crystal  symmetry  case  functional  remark  result
beta-yttrium pyrosilicate  -  (110) surface, 10.8-Å-thick slab  GGA-PBE  -  ionization potential 6.30 eV
Sb1 Ti3  #223  P_Sb defect, 25% P substitution  GGA-PBE  -  N(E) within ~0.4 eV of EF 1.266 states/eV per atom
Al3 Pt2  #164  (0001) surface, 5.2-Å-thick slab  PET-OMat-S (machine-learned potential)  -  E_surf 1.28 J/m^2
O1 S1 Sc2 Se1  #186  -  GGA-PBEsol  -  volume 17.4 Å³ per atom
YMn6Sn3SiGe2  P-6m2  -  r2SCAN meta-GGA  doubtful: it includes the strain energy of another functional's geometry  ΔE_mix vs. P6/mmm YMn6Sn4Ge2 and P6/mmm YMn6Si4Ge2 42.26 meV/atom
WC-type molybdenum phosphide  -  (11-20) surface, 6.4-Å-thick slab  rev-vdW-DF2  -  N(E) within ~0.2 eV of EF 0.755 states/eV per atom
Ga6 S5 Se1  #8  2D form, layer number N = 1  PBE0@PBE  -  theoretical electronic band gap 3.91 eV
Mg5 Pb1 S1 Se4 Te1  #8  -  PET-OMat-S+D3(BJ) (machine-learned potential)  doubtful: the cell and its end members may not have kept one structure  ΔE_mix vs. Cm PbMg5S2Se4 and Cm PbMg5Te2Se4 19.07 meV/atom
2H-silicon carbide  -  (10-10) surface, 8.0 Å film with H-terminated surfaces  GGA-PBEsol  -  CBM depth below vacuum 2.15 eV
ilmenite-type zinc metagermanate  -  neutral F_i defect, supercell of 40 atoms  GGA-PBE  -  total magnetic moment per cell 1 μ_B; highest spin moment of any atom 0.254 μ_B
Br1 Cl1 H4 Li2 O2  #11  -  GGA-PBEsol  -  theoretical electronic band gap 4.99 eV
Ge3 N8 Si2 Ti1  #6  S_N defect (site 2 of 8), substitution level 1/24  PBE+rVV10L  -  total magnetic moment per cell 0.996 μ_B; highest spin moment of any atom 0.407 μ_B
C2 Ge1 Si2 Sn1  #156  -  r2SCAN meta-GGA  -  N(E) within ~0.4 eV of EF 0.096 states/eV per atom
GeZrO4  Cmmm  (100) surface, 9.9 Å film  HSE06@PBE  -  ionization potential 8.82 eV
SrCaHfGeO6  F-43m  -  r2SCAN meta-GGA  -  theoretical electronic band gap 5.30 eV
chalcopyrite copper gallium disulfide  #122  (110) surface, 5.6-Å-thick slab  r2SCAN meta-GGA  -  ionization potential 5.64 eV